| Formula | Symmetry | Case | Theory | Result |
|---|---|---|---|---|
| Ag3Cu2 | P4/mmm, no. 123 | Cd substituting for Ag (next to 12 Ag), sublattice concentration 1/24 | DFT-PBEsol | DOS within ~0.4 eV of EF 0.280 states/eV per atom |
| CrMn3S6 | R-3, no. 148 | neutral F interstitial defect, supercell of 30 atoms | DFT-PBEsol | DOS within ~0.4 eV of EF 0.561 states/eV per atom; spin polarization near the Fermi level -18.00 %; net magnetic moment of the simulation cell (spin only) 15.74 μ_B; largest single-site spin moment (m_max) 2.614 μ_B |
| AgCu9 | P4/m | neutral Cu vacancy (next to 12 Cu), 30-atom cell | SOGGA | DOS within ~0.4 eV of EF 0.296 states/eV per atom |
| Au5CuBi | P4/mmm, no. 123 | - | DFT-HSE06 | DOS within ~0.4 eV of EF 0.294 states/eV per atom |